Within r²SCAN, cubic ordered ScTe0.75Se0.25 in #221 is found to have a DOS within ~0.4 eV of E_F of 0.777 states/eV per atom.

Within WC, Cd_{Rh} in hexagonal WRh3 in #194 (1 in 18) is found to have a DOS within ~0.4 eV of E_F of 0.707 states/eV per atom.

Neutral H_{i} in cubic PtPdNi4 in #216 (24-atom cell) was studied in PBEsol, where its DOS within ~0.4 eV of E_F equals 1.603 states/eV per atom, its degree of spin polarisation around E_F equals -49.69 %, its total magnetic moment per cell equals 11.27 μ_B and its largest atomic spin magnetic moment equals 0.672 μ_B.

Within vdW-DF-C09, neutral H_{i} in tetragonal Ba4Mg5La in #123 (40-atom cell) is found to have a DOS within ~0.4 eV of E_F of 0.891 states/eV per atom.

Within r²SCAN, rhombohedral V3N2 in #167 is found to have a DOS within ~0.4 eV of E_F of 0.656 states/eV per atom.

Within AM05, Li_{Al} in orthorhombic Pd2Al in #62 (1 in 8) is found to have a DOS within ~0.4 eV of E_F of 0.348 states/eV per atom.

orthorhombic Ta4ScV7 in #20 (middle pair) was studied in SCAN+rVV10 (remark: doubtful: the average over energy may be far from the value at the Fermi level itself, and can even change the other way), where its DOS within ~0.4 eV of E_F equals 1.190 states/eV per atom.

Within GAM, Ta_{Zr} in tetragonal YZr2Ga9 in #123 (1 in 4) is found to have a DOS within ~0.4 eV of E_F of 0.409 states/eV per atom.